r²SCAN ΔSCF on r²SCAN+rVV10 geometries predicts that a surface Ni atom (bonded to 5 Si, and to Ti of the adsorbate; 0.1 Å below the adsorbate-free surface's top heavy atom) beside reacted TiBr4 (split into Br3Ti (on Ni and Si) and Br (on Si)) on bare NiSi(010), in the setting Pnma, whose b is the shortest axis (coverage 0.89 per nm²) (remark: its lab check passed, but had no case like this; the thin slab distorts; the surface is metastable, as it has a lower form; its calibration, in a metal, may not carry over; other products may be lower) has a Ni 2p3/2 core-level binding energy (CLBE, Fermi-level reference, aligned to one measured peak) of 853.46 eV.